Compound, Case, Theory, Remark, Thermodynamic charge-state transition energy (+2/+1) measured from the valence band top of amorphous Al2O3 [eV], Conduction band minimum of amorphous Al2O3 minus the (+2/+1) charge transition level [eV], Thermodynamic charge-state transition energy (+2/+1) measured from the valence band top of amorphous SiO2 [eV], Conduction band minimum of amorphous SiO2 minus the (+2/+1) charge transition level [eV]
missing O atom near the interface of amorphous Al2O3 with amorphous SiO2, "a-Al2O3 side, 3.7 Å from interface 1, site with 3 Al nearest neighbors", HSE06 hybrid DFT, one site in one model; a metastable level; includes a wider rearrangement of the stack; not converged with the cell's size; a lower structure may be missing; this method missed its lab check, 4.37, 1.07, 4.89, 2.58